Calculated properties

DFT (r2SCAN) run on AlN in P63mc, ordered substitutional alloy with C occupying 1/8 of the Al sites, B4 parent lattice, cell formula Al7CN8, cell symmetry P3m1, total charge 0, shear plane (10-10), shear direction [-12-10], all other stresses zero (remark: run without spin, though a magnetic state lies lower at the highest stress) finished: relative change in shear-plane spacing at 19.2% shear strain = 2.3 %, relative change in shear-plane spacing at 21% shear strain = 2.6 %, relative change in shear-plane spacing at 22.8% shear strain = 2.8 %, relative change in shear-plane spacing at 24.5% shear strain = 2.8 %
r²SCAN+rVV10 run on vitreous Si2N2O, reaction Si-O + H2 → Si-H + H-O of one molecule with one Si-O bond, at one 1.68 Å bond picked for a low product, with the attacked Si bonded to 3 O and 1 N, and the leaving O to 2 Si at an angle of 89° to the bond, in the product (remark: a learned potential made the glass; other bonds change too) finished: internuclear distance r between the attacked silicon and the leaving oxygen = 3.62 Å, distance from the molecule-derived attacking H to the attacked Si site = 1.46 Å, internuclear distance r between the attacking and transferred H atoms of the molecule = 4.36 Å, leaving O–transferred H separation = 0.97 Å
rev-vdW-DF2 run on the reaction Ni(acac)* → Ni(CH3C(O)CC(CH3)O)* + H* on Al/Ni-terminated NiAl(110), acac: acetylacetonate (remark: the barrier may be too low, as DFT didn't follow the whole path) finished: TS C···H distance (bond cleavage) = 1.61 Å, magnitude of the imaginary vibrational wavenumber at the saddle point, slab kept rigid = 684 1/cm, net adsorbate charge at the transition state from Bader analysis = -1.09 e, zero-point energy contribution to the forward activation barrier = -0.18 eV
r²SCAN-D4//ωB97X-D3(BJ) run on gas-phase dissociative electron attachment e⁻ + Hf(OMe)4(NHMe2) → Hf(OMe)3(NHMe2)⁻ + OCH3 (remark: not checked against measurements) finished: thermochemical threshold at 0 K = 5.02 eV
ωB97M-V//ωB97X-D3(BJ) run on gaseous SeH(CF3), name: hydrido(trifluoromethyl)selenium finished: energy change on structural relaxation of the cation after vertical ionization = -0.22 eV
ωB97M-V/SMD//B3LYP-D4 run on first transition state in the aqueous cleavage of the Si-O bond of Si(C3H7)(OH)2-OSiH3 (a cluster model of a low-k film or a silane's monolayer) by water, 3 further explicit waters, in pure water, associative path; at this point: Si-O forms and 2 H transfers finished: Wiberg bond order (WBO) of the silicon–oxygen bond to the leaving group = 0.54, intrinsic atomic orbital partial charge on the central silicon atom = 1.76 e, IAO charge on the leaving O = -1.04 e, Si-O WBO (bond being formed) = 0.49
rev-vdW-DF2 run on CHCHCHCHCHO(a) → CHCHCHCCHO(a) + H(a) on the Cu(111) facet finished: TS C···H distance (bond cleavage) = 1.75 Å, magnitude of the imaginary vibrational wavenumber at the saddle point, slab kept rigid = 700 1/cm, net adsorbate charge at the transition state from Bader analysis = -0.98 e, zero-point energy contribution to the forward activation barrier = -0.16 eV
PBE0-D3(BJ) run on the gas-phase reaction Si(CH2Ph)(OMe)3 → Si(OMe)3 + CH2Ph finished: Si-L bond length in the reactant (L = leaving ligand, bound through C) = 1.865 Å, total bond order to the leaving ligand (Wiberg-Mayer analysis) = 0.78, inverse compliance constant of the breaking bond = 286 N/m, Bader charge of the leaving ligand in the reactant = -0.70 e, electronic dissociation energy to unrelaxed fragments = 408 kJ/mol
transition-state theory on rev-vdW-DF2//r²SCAN+rVV10 run on α-cristobalite SiO2(101) with 4.9 single silanols per nm², reaction O-Hf(OEt)3* + H2O → O-Hf(OH)(OEt)2* + EtOH (co-reactant's ligand exchange; following O-H* + Hf(OEt)4 → O-Hf(OEt)3* + EtOH; the grafted Hf is bonded to one O and one OH of the surface), 1.63 nm² cell (remark: r2SCAN+rVV10 missed its lab check on barriers; the products lie above the transition state) finished: log10 of the surface reaction rate constant in s⁻¹, starting from the adsorbed state, at 100 °C = 9.7, log10 of the surface reaction rate constant in s⁻¹, starting from the adsorbed state, at 200 °C = 10.3, log10 of the surface reaction rate constant in s⁻¹, starting from the adsorbed state, at 300 °C = 10.7, log10 of the surface reaction rate constant in s⁻¹, starting from the adsorbed state, at 400 °C = 10.9
r²SCAN+rVV10 on r²SCAN geometries run on interstitial Al in amorphous Zr2Al2O7, net charge +3, mean of the cells (remark: not checked against measurements; a learned potential made the glass) finished: activation barrier for moving 10 Å from the ground-state site = 3.68 eV
optB88-vdW//r²SCAN+rVV10 run on clean W(110) surface, NH3 adsorbed on a full inhibitor layer of acetic acid (bound by AcOH → C2H3O2* + ½ H2; 7.4 per nm²), surface cell area 1.48 nm² (remark: r2SCAN+rVV10 missed its lab check on layers' densities and losses) finished: energy of molecular adsorption, with negative values meaning bound = -0.21 eV
hybrid DFT (HSE06) run on O interstitial near the interfaces of a HfO2/SiO2/Si(001) gate stack, 1.4 Å into the amorphous SiO2 from interface 1, the upper (001) face of Si against SiO2, bonded to 2 Si at charge 0, Fermi level at the VBM of Si, against O2 molecules (remark: one site in one model; the defect moves or rebonds away from this site; not converged with the cell's size; not checked against measurements) finished: formation energy, charge state 0 = -4.43 eV
optB88-vdW//rev-vdW-DF2 run on the reaction CH3NH* → CH3* + NH* on Al-terminated γ-TiAl(110) (remark: not checked against measurements) finished: reaction energy with each species adsorbed separately = -0.50 eV
r²SCAN+rVV10 run on organosilicate glass (SiCOH) with one methyl group to each Si (modelled as Si22C22O33H66), reaction Si-CH3 + HCl → Si-Cl + CH4 of one molecule with one Si-CH3 bond, at one 1.84 Å bond picked for a low transition state, with the attacked Si bonded to 3 O and 1 C, and the leaving C to 3 H and 1 Si at angles of 111°, 111° and 112° to the bond, in the product (remark: the glass is a bond-switching model) finished: Bader atomic charge Q of the attacked silicon centre = 3.18 e, Bader charge of the chlorine from the molecule = -0.77 e
DFT (r2SCAN) run on amorphous InZnO_x (In/Zn = 1/3), O atom (bonded to 4 Zn at 1.93 to 2.04 Å), melt-quench model no. 4, without defects (remark: such values missed their lab check; a learned potential made the glass; the sign means little, as η is near 1) finished: ¹⁷O C_Q = 1.47 MHz, asymmetry parameter of the nuclear quadrupole interaction = 0.90
r²SCAN-D4//ωB97X-D3(BJ) run on abstraction reaction BBr3 + H → BBr2 + HBr in the gas phase finished: 298 K reaction enthalpy = 38.8 kJ/mol
ωB97X-D3(BJ) run on gaseous SrS⁺, doublet, cation of: strontium monosulfide finished: Hirshfeld charge on Sr = 1.29 e, Hirshfeld charge on S = -0.29 e, spin population (Hirshfeld) of the strontium atom = 0.08, spin population (Hirshfeld) of the sulfur atom = 0.92
RPBE on rescaled PBEsol geometries run on RuAl in Pm-3m, step along [001] on the (110) surface, unreconstructed, one layer high, from the vicinal (210) surface with terraces 6.3 Å wide, second lowest-energy edge termination in PBEsol at midway chemical potentials, whose least coordinated atom is Ru with 8 neighbours, with 0.5 fewer Al atoms per period than the crystal and its terraces would have (remark: such dipoles came out smaller than the few measured ones) finished: dipole moment per step-edge period μ_step (positive for a work function decrease) = 0.166 D
LAK on r²SCAN geometries run on amorphous InGaO_x (In/Ga = 2/1), O atom (of a hydroxyl; neighbours Ga at 1.98 Å (which has 5 O), Ga at 2.10 Å (5 O), In at 2.14 Å (6 O); H at 1.005 Å; 1.01 Å from the defect) at interstitial H (charge +1; as a hydroxyl; nearest metals Ga at 2.5 Å, Ga at 2.6 Å, In at 2.7 Å, In at 2.8 Å and In at 2.9 Å) (remark: such values missed their lab check; a learned potential made the glass) finished: ¹⁷O C_Q = -4.56 MHz, asymmetry parameter of the nuclear quadrupole interaction = 0.30
rev-vdW-DF2 with spin-orbit coupling run on 4-layer MoSe2 with AbA BcB CaC AbA stacking, stacking listed bottom to top, anions in uppercase (remark: not checked against measurements) finished: valence-band maximum (VBM) at Γ vs. vacuum above the slab = -5.288 eV, share of the VBM partial charge density in layer 1 from the bottom = 3 %, share of the VBM partial charge density in layer 2 from the bottom = 24 %, share of the VBM partial charge density in layer 3 from the bottom = 52 %, share of the VBM partial charge density in layer 4 from the bottom = 21 %, conduction band edge E_c at 0.56 of the Γ–K distance from the zone center, relative to the vacuum level on the upper side = -4.387 eV
PBE0-D3(BJ) run on gas-phase reaction GeMe2(OH)2 → GeMe2(OH) + OH finished: Ge-L bond length in the reactant (L = leaving ligand, bound through O) = 1.782 Å, total bond order to the leaving ligand (Wiberg-Mayer analysis) = 0.78, inverse compliance constant of the breaking bond = 369 N/m, Bader charge of the leaving ligand in the reactant = -0.66 e, electronic dissociation energy to unrelaxed fragments = 452 kJ/mol
r²SCAN+rVV10 run on ZrCp(NMe2)3 adsorbed on bare InP(110), adsorbed as the whole molecule, 0.68 per square nanometre finished: surface distortion energy = 0.23 eV, adsorbate strain energy (distortion/interaction analysis) = 1.05 eV, interaction energy of adsorbate and substrate frozen in their adsorbed geometries = -2.79 eV, change in nonlocal dispersion energy on adsorption = -0.77 eV
LAK on r²SCAN geometries run on a-In–Ga–Zn–O with cation ratio In:Ga:Zn = 1:1:2, In atom (neighbours O at 2.07, 2.07 and 2.12 Å; nearest metal Zn at 2.99 Å; 3.38 Å from the defect) with the most spin in its sphere at an O vacancy holding one H (charge 0; as H on metal; the missing O was bonded to 3 In and 1 Zn; nearest metals Zn at 1.9 Å, In at 2.2 Å, In at 2.8 Å, In at 3.4 Å and Zn at 3.8 Å) (remark: a learned potential made the glass; this form is never the stable one in HSE06) finished: l = 0 component of the spin population in the atom's PAW augmentation sphere = 0.132 electrons, spin-up minus spin-down p occupancy of the atom's PAW sphere = 0.099 electrons, l = 2 spin population in the atom's PAW augmentation sphere = -0.001 electrons
DFT (r2SCAN) run on HfO2:Al (Pca2₁, 6.25% cation-site substitution, 1.56% of O sites vacant for charge balance), (001) film, biaxial strain ε = +1%, one quasi-random cation arrangement in a Hf30Al2O63 cell (remark: not checked against measurements) finished: average low-frequency dielectric constant at constant strain = 24.1, ε_⊥ (static, normal to the film plane, fixed strain) = 26.0, average ion-clamped dielectric constant ε_∞ = 4.59, ε_11^S (static, a = long axis) = 19.6, low-frequency dielectric constant along [010], clamped cell = 26.6, static dielectric constant parallel to the polarization axis c at constant strain = 26.0
scalar-relativistic CCSD(T) run on an isolated pair of neutral Cu and Zr atoms, lowest electronic state found, relative to the separate atoms (remark: not checked against measurements) finished: interatomic potential at 0.8 Å = 312.8 eV, interatomic potential at 0.9 Å = 186.0 eV, interatomic potential at 2.2 Å = -1.166 eV
r²SCAN + Boltzmann transport with a constant mean free path run on BaNi2P2 in I4/mmm, after r2SCAN structural relaxation (remark: this method missed its lab check; a component's sign depends on the scattering that is assumed; the bands' parts of the mean Hall coefficient nearly cancel, so unequal scattering could change even its sign; so anisotropic that a polycrystal's value can lie far from the mean) finished: initial slope dρ_H/dB of the ordinary Hall resistivity for B ∥ a at 295 K (negative if electron-like) = -1.08 ×10⁻¹⁰ m³/C, low-field ordinary Hall coefficient R_H at 295 K for B ∥ c = 0.419 ×10⁻¹⁰ m³/C, ordinary R_H at 295 K (low-field limit, directional average, negative if electron-like) = -0.580 ×10⁻¹⁰ m³/C
transition-state theory on r²SCAN-D4//PBE0-D3(BJ) run on gas-phase reaction SnH3(vinyl) → SnH2 + C2H4 (remark: not checked against measurements) finished: log10 k∞ (s⁻¹) at 200 °C = -8.8, log10 k∞ (s⁻¹) at 300 °C = -5.0, log10 k∞ (s⁻¹) at 400 °C = -2.2
r²SCAN+rVV10 run on HfCl4 on fluorinated α-Al2O3(1-102) (8.2 terminal and 8.2 bridging F per nm²), adsorbed as the whole molecule, 0.82 per square nanometre (remark: partly dissociated, with a bond stretched by over 18%; the surface is metastable, as it has a lower form; at best metastable, as a reacted form is lower in r2SCAN+rVV10; a bond of the surface opens) finished: sum of the net atomic Bader charges over the adsorbate = 0.06 e, adsorption-induced change in vacuum level, ΔE_vac = -1.02 eV
r²SCAN+rVV10 run on H-terminated 4H-SiC(11-20) (apart from the reaction site), band of the antisymmetric deformation of SiH3 bonded to C (the lower in wavenumber of 2 such; one mode per cell) at the reacting site after the step SiH4(g) → SiH3* + H* (at two bonded surface atoms (bare Si and bare C)), 1.1 nm² surface cell (remark: the product may have lower forms) finished: vibrational frequency in the harmonic approximation = 950 1/cm, harmonic frequency with H replaced by D = 682 1/cm
ωB97M(2)//PBE0-D3(BJ) run on gas-phase reaction SiMe3(OMe) → SiHMe3 + HCHO (remark: not checked against measurements) finished: single-step barrier height in enthalpy at 298 K = 315.6 kJ/mol
r²SCAN+rVV10 run on amorphous Si4O5N2, one CH4 molecule, at one cell's bottleneck, in a ring of 8 Si, 3 N and 5 O atoms, centred 1.9 Å from the nearest atom of the undisturbed glass, closest contact H to O 2.10 Å, at the transition state (remark: a learned potential made the glass) finished: maximum guest harmonic frequency in the frozen-host approximation = 3450 1/cm, 2nd largest harmonic wavenumber of the guest species with the host immobilized = 3200 1/cm, 3rd highest harmonic frequency from the guest-only partial Hessian = 3140 1/cm, guest harm. vib. freq. (4th highest, glass fixed) = 3050 1/cm, guest harm. vib. freq. (5th highest, glass fixed) = 1550 1/cm, guest harm. vib. freq. (6th highest, glass fixed) = 1540 1/cm
RPBE//rev-vdW-DF2 run on C-H bond scission in adsorbed CH to give C* + H* on Ni/Si-terminated NiSi(111) finished: activation energy (E_a) relative to the adsorbed reactant state = 1.78 eV